Computed values

PBEsol gives Fe$_2$PdPt$_5$ (I4/mmm) (remark: not the ground state) a formation energy of -0.17 eV per atom.
HSE06 predicts that CaNiIn$_2$ (Cmcm) (remark: doubtful: it includes the strain energy of another functional's geometry) has a formation energy of -0.43 eV per atom.
HSE06 gives Ti$_3$Ru (P4/mmm) (remark: doubtful: it includes the strain energy of another functional's geometry) a formation energy of -0.44 eV per atom.
r2SCAN gives Zr$_4$Ti$_2$BSb$_2$ (Amm2) a formation energy of -0.70 eV per atom.